{"compound": "diamond cubic Si", "space_group": "Fd-3m", "system": "Au on Si's site next to Bi on Si's site, charge +1, spin 3/2, about C3v symmetry, nucleus: Si with 4 Si at 2.35 to 2.36 Å, 5.92 Å from the atom with the most spin, mean of 6 alike", "method": "hybrid DFT (HSE06)", "remark": "the ground state is unsure; the isotropic part lacks core polarization", "isotropic ²⁹Si hyperfine coupling a [MHz]": -5.68, "axial ²⁹Si hyperfine coupling b (A∥ = a + 2b) [MHz]": -1.50}
{"compound": "4H-silicon carbide", "system": "Si-site vanadium next to Si-site Ga, 4H polytype, charge -1, spin 1/2, on the hexagonal site of Si and the quasi-cubic site of Si, about Cs symmetry, nucleus: Si with 4 C at 1.84 to 1.90 Å, 3.12 Å from the atom with the most spin, mean of 2 alike", "method": "hybrid DFT (HSE06)", "remark": "the isotropic part lacks core polarization", "isotropic ²⁹Si hyperfine coupling a [MHz]": -26.3, "axial ²⁹Si hyperfine coupling b (A∥ = a + 2b) [MHz]": -1.62}
{"compound": "gallium arsenide", "system": "As-site Si next to As-site O, charge -1, spin 1/2, about C1 symmetry, nucleus: Si with 4 Ga at 2.37 to 2.42 Å, part of the defect, 4.53 Å from the atom with the most spin", "method": "hybrid DFT (HSE06)", "remark": "this charge is never the stable one; rough, as it's sensitive to the k-mesh; the isotropic part lacks core polarization", "isotropic ²⁹Si hyperfine coupling a [MHz]": -3.37, "axial ²⁹Si hyperfine coupling b (A∥ = a + 2b) [MHz]": -0.94}
{"compound": "zinc blende Si0.5Ge0.5", "space_group": "F-43m, cubic", "system": "Si-site Ni, an ordered alloy, charge -2, spin 1, about C3v symmetry, nucleus: Si with 4 Ge at 2.40 to 2.41 Å, 3.87 Å from the atom with the most spin, mean of 6 alike", "method": "r²SCAN on HSE06 geometries", "remark": "the isotropic part lacks core polarization", "isotropic ²⁹Si hyperfine coupling a [MHz]": -15.8, "axial ²⁹Si hyperfine coupling b (A∥ = a + 2b) [MHz]": -1.64}